Simulation summary

Task: estimate the DFT-PBEsol result for GaTi3N2 (space group P63/mmc, #194).
Answer: resistivity at 300 K 59.4 μΩ cm

Q: What does r2SCAN+rVV10 give for chalcopyrite AgGaTe2?
A: The hydrostatic piezoelectric coefficient is 0.0 pC/N, the largest piezoelectric shear coefficient is 3.41 pC/N and the largest coupling of a shear thickness vibration is 0.3 %.